Formula, Case, Theory, Remark, Result
gas-phase dissociative electron attachment e⁻ + triaz → (CH3)2CHNN⁻ (as loosely held pieces) + NiPr, "parent molecule: the neutral radical of the 1,3-diisopropyltriazenido ligand", r²SCAN-D4//ωB97X-D3(BJ), not checked against measurements, thermochemical threshold E_th(0 K) 1.23 eV
the aqueous cleavage of the Si-N bond of SiH(NH2)2-NHSiH3 (a cluster model of hydrogen-rich nitride or polysilazane) by HF, "3 further explicit waters, etchant at 1 mol/L, associative path", DLPNO-CCSD(T)/CBS//B3LYP-D4 plus ωB97M-V/SMD solvation, this method missed its lab check, "ΔG(separated reactants → adduct Int4) at 25 °C -21.2 kJ mol⁻¹; Gibbs energy of the fifth transition state relative to the separated reactants (Si-N breaks and H transfer, 25 °C) -5.1 kJ/mol; G(product complex) − G(separated reactants) at 25 °C -91.7 kJ mol⁻¹"